First-principles data

At the DFT (r2SCAN) level, a neutral V_O center in AgOsO3 (space group F-43m, #216) shows a change of the net moment by a vacancy of 0.02 μB.